Simulation summary

DFT-PBE predicts that a (010)-oriented surface of Hf3ZrCN [Amm2] (11.3 Å thick film) has a density of states within about 0.2 eV of the Fermi level of 0.726 states/eV per atom.
DFT-r2SCAN predicts that a (10-10)-oriented surface of AgCu2 [P-3m1] (7.0 Å thick film) (remark: doubtful: the k-mesh, or the interpolation on it, may be too coarse) has a density of states within about 0.2 eV of the Fermi level of 0.264 states/eV per atom.
DFT (LDA) predicts that a free-standing 2D crystal of Mo2V2Se3Te5 [Pm] (1-layer) has a density of states within about 0.2 eV of the Fermi level of 0.506 states/eV per atom.
PBE+D3(BJ) gives a free-standing 2D crystal of NbSnS4 [P2/m] (3-layer stack) a density of states within about 0.2 eV of the Fermi level of 0.439 states/eV per atom.
DFT-PBEsol predicts that Ti2CN [R-3m] has a density of states within about 0.2 eV of the Fermi level of 0.338 states/eV per atom and a mean Fermi velocity of 5.901 10⁵ m/s.
PBE+D4 gives a (100)-oriented surface of InBi [P4/nmm] (12.2 Å thick film) (remark: doubtful) a density of states within about 0.2 eV of the Fermi level of 0.488 states/eV per atom.
DFT-PBE gives a (010) thin film of CaMgSi (around 9 angstroms thick, outermost magnesium swapped out for sodium) a density of states within about 0.2 eV of the Fermi level of 0.591 states/eV per atom.
DFT (LDA) gives a (100)-oriented surface of TiMo3CN [Imm2] (4.3 Å thick film) a density of states within about 0.2 eV of the Fermi level of 0.722 states/eV per atom.
DFT-PBE gives the (11-20) surface of NbAl [P-6m2] (10.3 Å film) (remark: doubtful) a density of states within about 0.2 eV of the Fermi level of 0.794 states/eV per atom.
DFT-PBEsol gives η-Hf3N2 a density of states within about 0.2 eV of the Fermi level of 0.341 states/eV per atom.
DFT-PBEsol gives a (110)-oriented surface of VNiSi [F-43m] (3.8 Å thick film) (remark: doubtful) a density of states within about 0.2 eV of the Fermi level of 0.418 states/eV per atom and a spin polarisation near the Fermi level of 48.62 %.
DFT-PBE gives the (010) surface of FeNi3B4 [Amm2] (5.7 Å film) a density of states within about 0.2 eV of the Fermi level of 0.491 states/eV per atom, a spin polarisation near the Fermi level of -4.07 % and a largest spin moment on one atom of 1.745 μB.
DFT-r2SCAN gives a (11-20)-oriented surface of TaWMoP3 [P3m1] (8.1 Å thick film) a density of states within about 0.2 eV of the Fermi level of 0.668 states/eV per atom.
PBEsol+D3(BJ) gives AgCuS2 [P21/c] a density of states within about 0.2 eV of the Fermi level of 0.383 states/eV per atom.
DFT-r2SCAN gives a (010)-oriented surface of ordered ThSi0.5Ge0.5 [Pmc21] (17.6 Å thick film) a density of states within about 0.2 eV of the Fermi level of 0.722 states/eV per atom.
DFT (LDA) predicts that a (111)-oriented surface of W [Im-3m] (5.5 Å thick film) has a density of states within about 0.2 eV of the Fermi level of 0.838 states/eV per atom.